compound & space group & case & functional & VBM depth below vacuum [eV] \\
\hline
SrCuAs & P63/mmc & (10-11) surface, ending in half a plane of Sr over Cu, from the bulk band edges & r²SCAN & 2.11 \\
CaNiO₇P₂ & P-1 & (001) facet, outermost layer 2 O, subsurface O, from the bulk band edges & HSE & 8.58 \\